Calculated properties

crystal & case & method & remark & result \\
\hline
free-standing HfO$_{2}$ slab (parent phase: polar orthorhombic Pca21, orientation: (011), cation layers: 4) & P$_{s}$ along c, 1 × (OH⁻ on the + face, H⁺ on the − face) adsorbed per cell of area 37 Å² & HSE06 on r²SCAN+rVV10 geometries & not checked against measurements; sensitive to the arrangement of H; the k-mesh can miss a band edge & electron affinity from the bulk CBM at the positive polar surface 1.99 eV; χ (bulk CBM, P⁻ surface) 0.70 eV \\
free-standing (101) slab of tetragonal (P42/nmc) Hf$_{0.5}$Zr$_{0.5}$O$_{2}$ with 5 cation layers & cations ordered in alternating Hf and Zr planes, 1 H$_{2}$O added to each face of the 45 Å² surface cell, Miller indices for a 3.6 × 3.6 × 5.2 Å cell & r²SCAN+rVV10 & not checked against measurements; sensitive to the arrangement of H; the k-mesh can miss a band edge & E$_{EA}$ from the bulk CB edge on the high-vacuum-level side of the film 2.43 eV; electron affinity (EA) based on the bulk conduction band edge, on the side where the vacuum level is lower 2.38 eV \\